DFT results

BEEF-vdW run on rhombohedral graphite (carbon), sheared by +1.12% between the [1-100] and [11-20] axes finished: strain energy per atom = 1.516 meV atom⁻¹, shear stress component = 4.505 GPa
HSE06 hybrid DFT run on Ta4Nb3 [P6/mmm], -1.2% biaxial strain in the (0001) plane (remark: doubtful) finished: strain energy per atom = 4.879 meV atom⁻¹
DFT (PBEsol) run on zircon lutetium vanadate, +2.4% biaxial strain parallel to (001), zero out-of-plane strain finished: strain energy per atom = 13.26 meV atom⁻¹, mean in-plane stress σ∥ (positive = tensile) = 6.476 GPa
GFN1-xTB (tight binding) run on alpha-Ga2O3 [R-3c], -3.6% biaxial strain in the (10-10) plane finished: strain energy per atom = 17.59 meV atom⁻¹, mean in-plane stress σ∥ (positive = tensile) = -7.691 GPa
r2SCAN+D3(BJ)-ATM run on delafossite ScCuO2 [R-3m], -0.8% uniaxial strain along [1-100] finished: strain energy per atom = 0.479 meV atom⁻¹, uniaxial tensile stress (negative in compression) = -1.520 GPa
DFT (PBEsol) run on Cs2HgClBr3 [Immm], +1% biaxial strain parallel to (100), zero out-of-plane strain finished: strain energy per atom = 0.876 meV atom⁻¹, mean in-plane stress σ∥ (positive = tensile) = 0.361 GPa
DFT-LDA run on antifluorite dipotassium telluride, uniaxial [001] strain of +1.5% finished: strain energy per atom = 0.394 meV atom⁻¹, uniaxial tensile stress (negative in compression) = 0.299 GPa
DFT (PBEsol) run on MgHg3SSe2Te [Cm], +2.4% biaxial strain parallel to (100), zero out-of-plane strain finished: strain energy per atom = 10.90 meV atom⁻¹, mean in-plane stress σ∥ (positive = tensile) = 2.430 GPa
DFT (PBEsol) run on CaMgPH [R-3m], +2% biaxial strain parallel to (11-20), zero out-of-plane strain finished: strain energy per atom = 5.305 meV atom⁻¹, mean in-plane stress σ∥ (positive = tensile) = 2.252 GPa
BEEF-vdW run on Y2ScInN4 [P4/mmm], -1.5% biaxial strain parallel to (001), zero out-of-plane strain finished: strain energy per atom = 7.988 meV atom⁻¹, mean in-plane stress σ∥ (positive = tensile) = -6.279 GPa
MACE-MPA-0 (machine-learned potential) run on Lu4Ir2AgAuC2 [I4/mmm], +1.12% shear strain between [100] and [001] finished: strain energy per atom = 0.256 meV atom⁻¹, shear stress component = 0.404 GPa
r2SCAN meta-GGA run on ZnAlBO4 [I-4], +1.6% biaxial strain in the (001) plane, other dimensions held finished: strain energy per atom = 5.788 meV atom⁻¹, mean in-plane stress σ∥ (positive = tensile) = 5.576 GPa
GFN1-xTB (tight binding) run on In4GaP3As2 [R3m], uniaxial [11-20] strain of +1.5% finished: strain energy per atom = 0.979 meV atom⁻¹, uniaxial tensile stress (negative in compression) = 0.845 GPa
DFT (PBEsol) run on InAlPAs [R3m], -1% biaxial strain in the (0001) plane finished: strain energy per atom = 2.297 meV atom⁻¹, mean in-plane stress σ∥ (positive = tensile) = -1.525 GPa
PET-OMAD-S (machine-learned potential) run on digallium pentatelluride [I4/m], uniaxial [001] strain of +2.4% finished: strain energy per atom = 3.460 meV atom⁻¹, uniaxial tensile stress (negative in compression) = 1.519 GPa
Stillinger-Weber (force field) run on HgZn2CdSSe3 [Cm], -1.5% biaxial strain parallel to (001) finished: strain energy per atom = 3.523 meV atom⁻¹, mean in-plane stress σ∥ (positive = tensile) = -1.532 GPa
DFT (PBEsol) run on Ge2Sn3 [R3m], +4.5% biaxial strain parallel to (0001) finished: strain energy per atom = 36.64 meV atom⁻¹, mean in-plane stress σ∥ (positive = tensile) = 4.095 GPa
DFT (PBEsol) run on TiRuAl2 [F-43m], -1.2% biaxial strain parallel to (001) finished: strain energy per atom = 1.040 meV atom⁻¹, mean in-plane stress σ∥ (positive = tensile) = -0.968 GPa
r2SCAN meta-GGA run on LiBa4CuC2O10 [I-42m], uniaxial [100] strain of +1.5% finished: strain energy per atom = 1.209 meV atom⁻¹, uniaxial tensile stress (negative in compression) = 1.821 GPa
r2SCAN meta-GGA run on Cs5H3F2 [C2/m], +2.4% biaxial strain in the (001) plane, other dimensions held finished: strain energy per atom = 3.619 meV atom⁻¹, mean in-plane stress σ∥ (positive = tensile) = 0.761 GPa
DFT (PBEsol) run on double perovskite Ba2ScSbO6, +2.25% biaxial strain parallel to (001) finished: strain energy per atom = 12.54 meV atom⁻¹, mean in-plane stress σ∥ (positive = tensile) = 6.207 GPa
MACE-MPA-0 (machine-learned potential) run on Mg2HgZnTe4 [Pmm2], -0.8% biaxial strain parallel to (100) finished: strain energy per atom = 0.895 meV atom⁻¹, mean in-plane stress σ∥ (positive = tensile) = -0.526 GPa
PET-OMAD-S (machine-learned potential) run on TaNb5As2P4 [Imm2], -3% biaxial strain parallel to (001) finished: strain energy per atom = 28.50 meV atom⁻¹, mean in-plane stress σ∥ (positive = tensile) = -9.622 GPa
LAK run on InAlP2 [I-42d], +3% biaxial strain parallel to (001), zero out-of-plane strain finished: strain energy per atom = 22.05 meV atom⁻¹, mean in-plane stress σ∥ (positive = tensile) = 4.800 GPa